formula; symmetry; method; ΔEf [eV atom⁻¹]
ScCuZn2; F-43m; DFT-r2SCAN; -0.3
titanium tungsten boride TiWB; #69; DFT-r2SCAN; -0.5
yttrium cobalt aluminum silicide Y3CoAl3Si2; #189; DFT-r2SCAN; -0.7
magnesium platinum oxide Mg2Pt3O8; #12; DFT-r2SCAN; -1.3